rev-vdW-DF2 gives the band of the O-H stretch of hydrogen-bonded OH bonded to Si (one mode per cell) at the reacting site after the step O-H* + HfCp(NMe2)3 → O-Hf(NMe2)3* + CpH on alpha-cristobalite SiO2 (101) surface carrying 4.9 × 10¹⁴ single silanols/cm² (lateral cell size 1.6 nm²) (remark: the product may have lower forms) an average length of the stretching bonds of 1.042 Å. r²SCAN+rVV10 predicts that the band of the Ge-H stretch of GeH bonded to Ge and two Si (one mode per cell) at the reacting site after the step Ge2H6(g) → Ge2H5* + H* (at the two atoms of one dimer (bare Ge and bare Ge)) on clean, 2×1-reconstructed (001) face of silicon (lateral cell size 2.4 nm²) (remark: the product may have lower forms) has an average length of the stretching bonds of 1.540 Å and an axial component of the bond's Cartesian interatomic force constant of 15.1 eV/Å². rev-vdW-DF2 predicts that the band of the Hf-O stretch of OH bonded to Hf (one mode per cell) at the reacting site before the step O-H* + O-Hf(OH)3* → (O)2Hf(OH)2* + H2O (earlier: HfCl4 binds at O-H and loses Cl as HCl, then H2O replaces the grafted group's Cl with OH, releasing HCl (three times)) on hydroxylated monoclinic HfO2(-111), with 2.3 terminal OH and 2.3 bridging OH per nm² (1.3 nm² cell) has an average length of the stretching bonds of 1.928 Å. DFT-PBEsol gives the band of the free N-H stretch of hydrogen-bonded NH2 bonded to Hf and Si (one mode per cell) at the reacting site after the step N-H* + Hf(NMe2)4 → N-Hf(NMe2)3* + HNMe2 on β-Si3N4(10-10) with 4.5 NH2/nm² and 4.5 NH/nm² (lateral cell size 1.3 nm²) (remark: the product may have lower forms) an average length of the stretching bonds of 1.030 Å. rev-vdW-DF2 predicts that the band of the symmetric N-C stretch of CH3 bonded to N (one mode per cell) at the reacting site after the step SiMe3(NMe2) → SiMe3* + NMe2* on adsorbate-free GaAs(110) (lateral cell size 1.4 nm²) (remark: the product may have lower forms) has an average length of the stretching bonds of 1.448 Å. DFT-PBEsol gives the band of the antisymmetric C-H stretch of CH3 bonded to C (one mode per cell) at the reacting site before the step Et* → CH2=CH2* + H* (earlier: Et is adsorbed alone) on bare Mo(110) (1.1 nm² cell) an average length of the stretching bonds of 1.101 Å. rev-vdW-DF2 predicts that the band of the Mo-Cl stretch of Cl bonded to Mo (one mode per cell) at the reacting site after the step MoOCl4 → MoOCl3* + Cl* on bare Ir(111) (1.0 nm² cell) (remark: the product may have lower forms) has an average length of the stretching bonds of 2.293 Å. rev-vdW-DF2 gives the band of the symmetric C-H stretch of CH3 bonded to O (one mode per cell) at the reacting site before the step OMe* → O* + CH3* (earlier: OMe is adsorbed alone) on pristine Rh(111) slab (lateral cell size 1.0 nm²) an average length of the stretching bonds of 1.102 Å. DFT-PBEsol gives the band of the O-H stretch of hydrogen-bonded OH bonded to two Zn (one mode per cell) at the reacting site after the step O-H* + WF6 → O-WF5* + HF on amorphous InGaZnO4 with 6.9 OH per nm² (1.2 nm² cell) (remark: one small patch, and a learned potential made the glass; the product may have lower forms) an average length of the stretching bonds of 0.982 Å. r²SCAN+rVV10 predicts that the band of the symmetric Ti-N stretch of N bonded to two C and Ti (one mode per cell) at the reacting site after the step Ti(NMe2)4 → Ti(NMe2)3* + NMe2* on Ru(0001), with a quarter layer of O in hcp hollows (2×2) (1.0 nm² cell) (remark: the product may have lower forms) has an average length of the stretching bonds of 1.930 Å, an axial component of the bond's Cartesian interatomic force constant of 13.8 eV/Å² and a participation of the named motion in the band of 34 %. r²SCAN+rVV10 gives the band of the Hf-O stretch of O bonded to C and Hf (mixed with the motion of the slab's own bonds; skeletal bend at Al bonded to six O; 2 modes per cell) at the reacting site after the step O-H* + Hf(OMe)4 → O-Hf(OMe)3* + MeOH on OH-terminated α-Al2O3(0001) with 15.3 bridging OH nm⁻² (lateral cell size 1.4 nm²) (remark: the product may have lower forms) an average length of the stretching bonds of 1.999 Å and an axial component of the bond's Cartesian interatomic force constant of 13.6 eV/Å². rev-vdW-DF2 gives the band of the Al-N stretch of N bonded to Al and two C (mixed with the symmetric N-C stretch of CH3 bonded to N; one mode per cell) at the reacting site after the step SiMe3(NMe2) → SiMe3* + NMe2* on adsorbate-free AlN(10-10) (lateral cell size 0.9 nm²) (remark: the product may have lower forms) an average length of the stretching bonds of 1.840 Å. r²SCAN+rVV10 predicts that the band of the symmetric Hf-N stretch of N bonded to two C and Hf (one mode per cell) at the reacting site after the step O-H* + Hf(NMe2)4 → O-Hf(NMe2)3* + HNMe2 on hydroxylated MgO(111), bridging OH density 13.1/nm² (lateral cell size 0.9 nm²) (remark: the product may have lower forms) has an average length of the stretching bonds of 2.120 Å and an axial component of the bond's Cartesian interatomic force constant of 10.9 eV/Å². DFT-PBEsol predicts that the band of the symmetric Mo-C stretch of C bonded to Mo and O (mixed with the skeletal bend at C bonded to Mo and O; one mode per cell) at the reacting site after the step Mo(CO)6 → Mo(CO)5* + CO* on pristine Cu(111) slab (lateral cell size 0.9 nm²) (remark: the product may have lower forms) has an average length of the stretching bonds of 2.004 Å. DFT-PBEsol gives the band of the symmetric La-O stretch of OH bonded to Hf and two La (mixed with the skeletal bend at Hf bonded to three Cl and three O; one mode per cell) at the reacting site after the step O-H* + HfCl4 → O-HfCl3* + HCl on hydroxylated hexagonal La2O3(0001) surface with 10.0 OH/nm² (lateral cell size 1.2 nm²) (remark: one of several forms of this termination; the product may have lower forms) an average length of the stretching bonds of 2.507 Å.